Formula, Case, Functional, Remark, Standard potential E° vs. SHE [V]
the aqueous half-reaction [MoF4(H2O)2] + e⁻ ⇌ [MoF4(H2O)2]⁻, -, r²SCAN-D4/SMD//B3LYP-D4 with 12 explicit outer waters, the method's mean absolute error on like measurements is 0.30 V, -0.30
aqueous half-reaction [Au(OH)2(H2O)2]⁺ + 2 H⁺ + 2 e⁻ ⇌ [Au(H2O)2]⁺ + 2 H2O, -, ωB97M-V/SMD//B3LYP-D4 with no outer waters, this method missed its lab check; the method's mean absolute error on like measurements is 0.49 V, 1.50
the aqueous half-reaction [WO(OH)2(H2O)3]²⁺ + H⁺ + e⁻ ⇌ [WO(OH)(H2O)4]²⁺, -, LC-ωPBE-D3(BJ)/SMD//B3LYP-D4 with no outer waters, the same calculation in ωB97M-V/SMD missed its lab check; the method's mean absolute error on like measurements is 0.44 V, 0.23
aqueous half-reaction [Co(C2H3N3)(H2O)5]³⁺ + e⁻ ⇌ [Co(C2H3N3)(H2O)5]²⁺, "ligand, in any protonation state: 1,2,4-triazole", r²SCAN-D4/SMD//B3LYP-D4 with 12 explicit outer waters, the method's mean absolute error on like measurements is 0.30 V, 0.88
aqueous half-reaction [Cu(CH2N5)(H2O)5]⁺ + e⁻ ⇌ [Cu(CH2N5)(H2O)] + 4 H2O, "ligand, in any protonation state: 5-aminotetrazolate", LC-ωPBE-D3(BJ)/SMD//B3LYP-D4 with no outer waters and a literature proton hydration energy, the same calculation in ωB97M-V/SMD missed its lab check; the method's mean absolute error on like measurements is 0.44 V, 0.93
the aqueous half-reaction [Pt(OH)3(H2O)3]⁺ + 2 H⁺ + 2 e⁻ ⇌ [Pt(OH)(H2O)3]⁺ + 2 H2O, -, ωB97M-V/C-PCM//B3LYP-D4 with no outer waters, the same calculation in ωB97M-V/SMD missed its lab check, 1.11
the aqueous half-reaction [Cu(OH)2(H2O)3] + e⁻ ⇌ [Cu(OH)2]⁻ + 3 H2O, -, PBE0-D3(BJ)/SMD//B3LYP-D4 with 12 explicit outer waters, the method's mean absolute error on like measurements is 0.19 V, 0.09
aqueous half-reaction [Cu(C6H4O2)(H2O)2] + e⁻ ⇌ [Cu(C6H5O2)(OH)]⁻ + H2O, "ligand, in any protonation state: catecholate", r²SCAN-D4/SMD//B3LYP-D4 with 12 explicit outer waters, "the method's mean absolute error on like measurements is 0.30 V; a ligand is largely a radical, so the oxidation state is only formal", -0.42
the aqueous half-reaction [Cu(C2H3N3)(H2O)5]²⁺ + e⁻ ⇌ [Cu(C2H3N3)(H2O)2]⁺ + 3 H2O, "ligand, in any protonation state: 1,2,3-triazole", ωB97M-V/SMD//B3LYP-D4 with no outer waters and a literature proton hydration energy, this method missed its lab check; the method's mean absolute error on like measurements is 0.49 V, 0.82
aqueous half-reaction [RuO3(OH)(H2O)] + e⁻ ⇌ [RuO3(OH)(H2O)]⁻, -, ωB97M-V/C-PCM//B3LYP-D4 with no outer waters and a literature proton hydration energy, the same calculation in ωB97M-V/SMD missed its lab check, 1.44
aqueous half-reaction [MoOF4(H2O)] + e⁻ ⇌ [MoOF4(H2O)]⁻, -, ωB97M-V/SMD//B3LYP-D4 with 12 explicit outer waters, the method's mean absolute error on like measurements is 0.19 V, 1.39
the aqueous half-reaction [MoO3F(H2O)]⁻ + H2O + e⁻ ⇌ [MoOF(OH)4]²⁻, -, PBE0-D3(BJ)/SMD//B3LYP-D4 with no outer waters and a literature proton hydration energy, the same calculation in ωB97M-V/SMD missed its lab check; the method's mean absolute error on like measurements is 0.38 V, -1.15
aqueous half-reaction [Co(H2O2)(O2)(H2O)4]⁺ + e⁻ ⇌ [Co(HO2)2(H2O)3] + H2O, "ligand, in any protonation state: peroxide", PBE0-D3(BJ)/SMD//B3LYP-D4 with 12 explicit outer waters, "the method's mean absolute error on like measurements is 0.19 V; a ligand is largely a radical, so the oxidation state is only formal", 0.59
aqueous half-reaction [CoF3(H2O)3] + e⁻ ⇌ [CoF3(H2O)2]⁻ + H2O, -, LC-ωPBE-D3(BJ)/SMD//B3LYP-D4 with no outer waters and a literature proton hydration energy, the same calculation in ωB97M-V/SMD missed its lab check; the method's mean absolute error on like measurements is 0.44 V, 1.50
aqueous half-reaction [Ni(OH)(H2O)5]²⁺ + e⁻ ⇌ [Ni(OH)(H2O)5]⁺, -, PBE0-D3(BJ)/SMD//B3LYP-D4 with no outer waters and a literature proton hydration energy, "the same calculation in ωB97M-V/SMD missed its lab check; the method's mean absolute error on like measurements is 0.38 V; a ligand is largely a radical, so the oxidation state is only formal", 2.09
aqueous half-reaction [RuOF4(OH)]⁻ + 2 H⁺ + 2 e⁻ ⇌ [RuF4(OH)(H2O)]⁻, -, r²SCAN-D4/SMD//B3LYP-D4 with 12 explicit outer waters, "the method's mean absolute error on like measurements is 0.30 V; a closed shell was kept, though an open one is lower", 1.33
aqueous half-reaction [CeF2(H2O)6]²⁺ + e⁻ ⇌ [CeF2(H2O)6]⁺, -, r²SCAN-D4/SMD//B3LYP-D4 with no outer waters and a literature proton hydration energy, "the same calculation in ωB97M-V/SMD missed its lab check; the method's mean absolute error on like measurements is 0.26 V; Ce's f orbital was held fixed, which can move it by several kJ/mol", 0.59
aqueous half-reaction [Cr(OH)3(H2O)3] + H⁺ + e⁻ ⇌ [Cr(OH)2(H2O)2] + 2 H2O, -, PBE0-D3(BJ)/SMD//B3LYP-D4 with 12 explicit outer waters, the method's mean absolute error on like measurements is 0.19 V, -0.42
aqueous half-reaction [MoCl(OH)4(H2O)]⁻ + H⁺ + e⁻ ⇌ [MoCl(OH)3(H2O)2]⁻, -, PBE0-D3(BJ)/SMD//B3LYP-D4 with no outer waters, the same calculation in ωB97M-V/SMD missed its lab check; the method's mean absolute error on like measurements is 0.38 V; a structure keeps a stray imaginary mode, -0.55
aqueous half-reaction [Fe(C2H3O2)(H2O)5]²⁺ + e⁻ ⇌ [Fe(C2H3O2)(H2O)5]⁺, "ligand, in any protonation state: acetate", LC-ωPBE-D3(BJ)/SMD//B3LYP-D4 with no outer waters and a literature proton hydration energy, the same calculation in ωB97M-V/SMD missed its lab check; the method's mean absolute error on like measurements is 0.44 V, 1.43
the aqueous half-reaction [Pt(OH)4(H2O)2] + 2 H⁺ + 2 e⁻ ⇌ [Pt(OH)2(H2O)2] + 2 H2O, -, DLPNO-CCSD(T)/CBS//B3LYP-D4 plus ωB97M-V/SMD solvation with no outer waters, the same calculation in ωB97M-V/SMD missed its lab check; the method's mean absolute error on like measurements is 0.29 V, 1.04
aqueous ([SbCl2(OH)4]⁻ + 2 H⁺)/([SbCl2(OH)2]⁻ + 2 H2O) half-cell (n = 2), -, ωB97M-V/SMD//B3LYP-D4 with no outer waters, this method missed its lab check; the method's mean absolute error on like measurements is 0.49 V, 0.76
the aqueous half-reaction [VOCl2(OH)(H2O)2] + H⁺ + e⁻ ⇌ [VOCl2(H2O)3], -, ωB97M-V/SMD//B3LYP-D4 with 12 explicit outer waters, the method's mean absolute error on like measurements is 0.19 V; a species may have a lower form, 1.53
[Fe(C3H2O4)(H2O)4]⁺(aq)/[Fe(C3H2O4)(H2O)4](aq) half-cell, "ligand, in any protonation state: malonate", PBE0-D3(BJ)/SMD//B3LYP-D4 with no outer waters and a literature proton hydration energy, the same calculation in ωB97M-V/SMD missed its lab check; the method's mean absolute error on like measurements is 0.38 V, 0.73